Within PBE+D3(BJ), GaVS2Se2 [P2/m] (strained +3.6% in shear between [010] and [100]) is found to have a DOS within ~0.2 eV of E_F of 0.516 states/eV per atom, a spin polarisation of the electronic states near the Fermi level of 23.88 %, a maximum spin magnetic moment on a single atom of 0.468 μ_B, an E(ε) − E(0) of 0.868 meV per atom and a stress in shear of 0.406 GPa.